SiC (P-6m2), sheet, 1 layer
functional: rev-vdW-DF2
ionisation energy: 5.16 eV
experiment: SiC (phase not stated): ionisation energy = 6.5 eV (approximate value)

tungsten sulfoselenide (No. 12), 2D form, 2L
functional: optB86b-vdW
ionisation energy: 5.21 eV

rock-salt lead selenide (001) (No. 225), d_slab = 15.3 Å
functional: PW91
ionisation energy: 4.41 eV

Al3NP2 (11-20) (No. 156), d_slab = 7.2 Å
functional: GGA-PBEsol
ionisation energy: 5.55 eV

AlGaO3 (0001) (No. 148), d_slab = 4.4 Å
functional: GGA-PBE
ionisation energy: 5.85 eV

zinc-blende InSb (F-43m), (110) surface, 9.2 Å film
functional: GGA-PBEsol
ionisation energy: 4.58 eV
experiment: ionisation energy = 4.77 eV (single crystal, (110) face, photoelectric threshold)

CdSe, (110) film, about 13 Å thick, with S for the outermost Se
functional: GGA-PBE
ionisation energy: 5.75 eV

AlInCu2O4 (11-20) (No. 164), d_slab = 7.7 Å
functional: GGA-PBEsol
ionisation energy: 4.53 eV

Zn3Mg3SSe5 (010) (No. 8), d_slab = 6.2 Å
functional: HSE06@PBE
ionisation energy: 6.61 eV

MoWS2Se2 (No. 8), 2D form, number of layers: 1
functional: SCAN
remark: doubtful
ionisation energy: 5.38 eV

silver sulfide (010) (No. 63), d_slab = 3.5 Å
functional: r²SCAN
ionisation energy: 6.07 eV

MoSSe (No. 8), 2D form, number of layers: 1
functional: rev-vdW-DF2
ionisation energy: 5.79 eV